Simulation summary

Y<sub>2</sub>Ni<sub>3</sub>Si<sub>5</sub> (Ibam) / r²SCAN / volumetric mass density 5.52 g/cm3 / signed distance to the hull of all other phases (positive above) -3 meV atom⁻¹ / cohesive energy (E<sub>coh</sub>) 5.36 eV per atom / electronic DOS g(E<sub>F</sub>) 0.25 per eV per atom
ZrCuGeSi (P4/nmm) / r²SCAN / volumetric mass density 6.62 g/cm3 / signed distance to the hull of all other phases (positive above) 17 meV atom⁻¹ / cohesive energy (E<sub>coh</sub>) 5.06 eV per atom / electronic DOS g(E<sub>F</sub>) 0.38 per eV per atom
CaEuAgSi<sub>3</sub> (Fmmm) / r²SCAN / volumetric mass density 4.87 g/cm3 / signed distance to the hull of all other phases (positive above) -10 meV atom⁻¹ / cohesive energy (E<sub>coh</sub>) 4.09 eV per atom / electronic DOS g(E<sub>F</sub>) 0.32 per eV per atom
Al<sub>2</sub>Ti<sub>5</sub>N<sub>3</sub> (R-3m) / r²SCAN / volumetric mass density 4.51 g/cm3 / signed distance to the hull of all other phases (positive above) 9 meV atom⁻¹ / cohesive energy (E<sub>coh</sub>) 5.92 eV per atom / electronic DOS g(E<sub>F</sub>) 0.53 per eV per atom